Computed values

monoclinic Ca3YZr2N6(010) surface [C2/m] (10.0 Å thick film) was studied in PBEsol, where its surface energy γ equals 2.04 J/m^2.
orthorhombic TlSbO4(100) surface [Cmmm] (10.3 Å thick film) was studied in TM (remark: doubtful: it includes the strain energy of another functional's geometry), where its surface energy γ equals 1.82 J/m^2.
tetragonal ordered Hf0.5Zr0.5Ga(001) surface [I-4m2] (10.1 Å thick film) was studied in HSE06 (remark: doubtful: it includes the strain energy of another functional's geometry), where its surface energy γ equals 1.59 J/m^2.
Within PBEsol, tetragonal TiAu2Cu(110) surface [P4/mmm] (6.3 Å thick film) is found to have a surface energy γ of 1.51 J/m^2.
Within PBEsol, the (001) surface of Pt5Ni7 [C2/m] (5.5 Å film) is found to have a surface energy γ of 2.55 J/m^2.
trigonal KGeO6I(11-20) surface [P312] (7.6 Å thick film) was studied in HSE06, where its surface energy γ equals 0.93 J/m^2.
Within HSE06, the (110) surface of Sr2Cu [I4/mmm] (8.0 Å film) (remark: doubtful: it includes the strain energy of another functional's geometry) is found to have a surface energy γ of 0.41 J/m^2.
Within PBEsol, monoclinic MgCd3SSe3(010) surface [Cm] (6.4 Å thick film) is found to have a surface energy γ of 0.38 J/m^2.